DFT results

With HSE06 (relaxed in HSE06), we obtain for Cl on O's site in amorphous In-Zn oxide (In:Zn = 1:3) (at an O site originally bonded to Zn at 1.97 Å, Zn at 1.99 Å, Zn at 2.06 Å, In at 2.22 Å) (remark: a learned potential made the glass; not checked against measurements; one site in one model) a transition level below conduction band (+1/-1) of -1.46 eV.
With HSE06, we obtain for Ge incorporated on the Al sublattice (Ge_Al) in monoclinic ScAl₇N₈ (Cm) (atomically ordered alloy, substitution at the 2a Wyckoff site, 4 neighbouring N atoms, average site–N distance 1.91 Å) (remark: a charge may not be stable; the host's gap may be too narrow; this method missed its lab check) a transition level above valence band (-1/-3) of 5.31 eV and a transition level below conduction band (-1/-3) of 0.07 eV.
With scalar-relativistic r2SCAN, we obtain for a neutral Br atom interacting with a neutral Ag atom in vacuum (lowest-energy spin-unrestricted solution found) an expectation value of S² (0.3 Å apart) of 0.00, an expectation value of S² (0.35 Å apart) of 2.00, an expectation value of S² (0.4 Å apart) of 1.00, an expectation value of S² (0.45 Å apart) of 2.00, an expectation value of S² (0.5 Å apart) of 2.00 and an expectation value of S² (0.6 Å apart) of 2.00.
With ωB97M-V without VV10//ωB97X-D3(BJ), we obtain for gaseous InMe(OSiMe3) (name: methyl(trimethylsiloxo)indium) a dipole moment of 2.05 D.